Calculated properties

alpha-quartz SiO₂, Mg_Si–V_O pair, charge +1, spin 1/2, about C1 symmetry, nucleus: O with 2 Si at 1.59 to 1.61 Å, 2.56 Å from the atom with the most spin | HSE06 (remark: HSE06, which gave the structure, may spread the hole too far) | isotropic ¹⁷O hyperfine coupling a -5.68 MHz | axial ¹⁷O hyperfine coupling b (A∥ = a + 2b) -6.22 MHz | quadrupole coupling eQVzz/h of ¹⁷O -4.99 MHz | field-gradient asymmetry η 0.19 | net spin on the atom (in its Voronoi cell) 0.031 electrons | net s spin on the atom (in its PAW sphere) 0.001 electrons
monoclinic HfO₂ [P2₁/c, No. 14], Nᵢ defect, charge +2, spin 1/2, about C1 symmetry, nucleus: O with 1 N at 1.36 Å and 3 Hf at 2.24 to 2.42 Å, 1.36 Å from the atom with the most spin | DD-PBE0 on HSE06 geometries | isotropic ¹⁷O hyperfine coupling a -13.4 MHz | axial ¹⁷O hyperfine coupling b (A∥ = a + 2b) -21.9 MHz | quadrupole coupling eQVzz/h of ¹⁷O -11.9 MHz | net spin on the atom (in its Voronoi cell) 0.113 electrons
alpha-Al₂O₃ [R3̄c, No. 167], P_Al defect, charge -1, spin 1/2, about C3 symmetry, nucleus: O with 3 Al at 1.78 to 1.88 Å, 2.62 Å from the atom with the most spin, mean of 3 alike | PBEsol on HSE06 geometries | isotropic ¹⁷O hyperfine coupling a -17.1 MHz | axial ¹⁷O hyperfine coupling b (A∥ = a + 2b) -4.64 MHz | quadrupole coupling eQVzz/h of ¹⁷O 2.74 MHz | net spin on the atom (in its Voronoi cell) 0.033 electrons